{"compound": "ordered ScGa0.5Al0.5O3", "space_group": "P-6m2", "system": "-1.6% [0001] uniaxial strain", "method": "SevenNet-l3i5 (machine-learned potential)", "strain energy [meV/atom]": 1.584, "σ_uniaxial (tensile > 0) [GPa]": -2.864}
{"compound": "ordered Mg0.5Zn0.5S0.25Te0.75", "space_group": "Pm", "system": "+1.6% (001) biaxial strain, out-of-plane dimension fixed", "method": "PET-OMAD-S (machine-learned potential)", "strain energy [meV/atom]": 4.197, "mean biaxial stress (tension positive) [GPa]": 1.445}
{"compound": "MgZnO2", "space_group": "Pm", "system": "+0.75% shear strain between [001] and [010]", "method": "rigid-ion Morse (force field)", "strain energy [meV/atom]": 0.061, "shear stress [GPa]": 0.220}
{"compound": "ordered In0.75Ga0.25Te", "space_group": "P3m1", "system": "(0001) biaxial strain, ε = -1%", "method": "PBE+D3(BJ)", "strain energy [meV/atom]": 1.469, "mean biaxial stress (tension positive) [GPa]": -0.680}
{"compound": "Ag2CuAl9", "space_group": "P4/mmm", "system": "(001) biaxial strain, ε = +0.8%", "method": "EAM (force field)", "strain energy [meV/atom]": 0.701, "mean biaxial stress (tension positive) [GPa]": 0.839}
{"compound": "Ga7Te10", "space_group": "R32", "system": "-1.2% [1-100] uniaxial strain", "method": "PBEsol", "strain energy [meV/atom]": 0.585, "σ_uniaxial (tensile > 0) [GPa]": -0.424}
{"compound": "ordered Sn0.25Si0.75O2", "space_group": "P2/m", "system": "-0.75% [001] uniaxial strain", "method": "PET-OMAD-S (machine-learned potential)", "strain energy [meV/atom]": 0.368, "σ_uniaxial (tensile > 0) [GPa]": -1.833}
{"compound": "GaAl2PAs2", "space_group": "P3m1", "system": "+2.25% (0001) biaxial strain, out-of-plane dimension fixed", "method": "rSCAN", "strain energy [meV/atom]": 13.10, "mean biaxial stress (tension positive) [GPa]": 4.073}
{"compound": "SnSi3", "space_group": "P-4m2", "system": "+5.4% shear strain between [100] and [001]", "method": "PET-MAD-S 1.6 (machine-learned potential)", "strain energy [meV/atom]": 11.81, "shear stress [GPa]": 2.955}
{"compound": "Ru7B3", "space_group": "P63mc", "system": "(10-10) biaxial strain, ε = -1%", "method": "PET-MAD-S 1.6 (machine-learned potential)", "strain energy [meV/atom]": 2.975, "mean biaxial stress (tension positive) [GPa]": -4.235}
{"compound": "ordered Sn0.1Ge0.1Si0.8", "space_group": "R3m", "system": "(0001) biaxial strain, ε = +0.75%", "method": "PBE", "strain energy [meV/atom]": 1.333, "mean biaxial stress (tension positive) [GPa]": 1.330}
{"compound": "Li2TaNbO6", "space_group": "R-3", "system": "-2% biaxial strain in the (0001) plane", "method": "PBEsol", "strain energy [meV/atom]": 7.257, "mean biaxial stress (tension positive) [GPa]": -5.186}
{"compound": "erniggliite (Tl2As2SnS6)", "system": "(0001) biaxial strain, ε = +2.4%", "method": "PET-OMAD-S (machine-learned potential)", "strain energy [meV/atom]": 8.116, "mean biaxial stress (tension positive) [GPa]": 2.119}
{"compound": "YSc2N3", "space_group": "C2/m", "system": "+1% biaxial strain in the (100) plane, other dimensions held", "method": "PBE", "strain energy [meV/atom]": 3.174, "mean biaxial stress (tension positive) [GPa]": 4.374}
{"compound": "CuAu-I ordered InGaAs2", "space_group": "P-4m2", "system": "+3% uniaxial strain along [110], other dimensions held", "method": "PET-MAD-S 1.6 (machine-learned potential)", "strain energy [meV/atom]": 6.248, "σ_uniaxial (tensile > 0) [GPa]": 2.546}
{"compound": "ordered Ta0.5Nb0.5P", "space_group": "Imm2", "system": "(010) biaxial strain, ε = +2.4%", "method": "r²SCAN", "strain energy [meV/atom]": 18.05, "mean biaxial stress (tension positive) [GPa]": 7.556}
{"compound": "thallium monoiodide", "system": "2D sheet, +1.5% in-plane biaxial strain", "method": "rev-vdW-DF2", "strain energy [meV/atom]": 2.306, "average in-plane stress (tensile positive) [N/m]": 0.399}
{"compound": "Nb3TiO8", "space_group": "C2/m", "system": "-3% biaxial strain in the (001) plane", "method": "MACE-MPA-0 (machine-learned potential)", "strain energy [meV/atom]": 15.45, "mean biaxial stress (tension positive) [GPa]": -6.987}
{"compound": "ordered MoS1.5Te0.5", "space_group": "P3m1", "system": "+1.5% [0001] uniaxial strain", "method": "LDA", "strain energy [meV/atom]": 0.581, "σ_uniaxial (tensile > 0) [GPa]": 0.750}
{"compound": "ordered SrZr0.5Ti0.5O3", "space_group": "Fm-3m", "system": "(111) biaxial strain, ε = +2%", "method": "PET-OMat-S+D3(BJ) (machine-learned potential)", "strain energy [meV/atom]": 9.812, "mean biaxial stress (tension positive) [GPa]": 5.887}
{"compound": "Na2TiMoO6", "space_group": "R3", "system": "(0001) biaxial strain, ε = -3%", "method": "PET-OMAD-S (machine-learned potential)", "strain energy [meV/atom]": 16.94, "mean biaxial stress (tension positive) [GPa]": -8.458}
{"compound": "cadmium indium selenide", "space_group": "P-42m", "system": "(001) biaxial strain, ε = -0.5%", "method": "MACE-MPA-0 (machine-learned potential)", "strain energy [meV/atom]": 0.191, "mean biaxial stress (tension positive) [GPa]": -0.200}
{"compound": "Ge2PBr", "system": "2D sheet, -1% in-plane biaxial strain", "method": "PET-OMAD-S (machine-learned potential)", "strain energy [meV/atom]": 1.218, "average in-plane stress (tensile positive) [N/m]": -0.974}
{"compound": "delta2-molybdenum mononitride", "system": "+1% (0001) biaxial strain, out-of-plane dimension fixed", "method": "SevenNet-l3i5 (machine-learned potential)", "strain energy [meV/atom]": 4.470, "mean biaxial stress (tension positive) [GPa]": 6.874}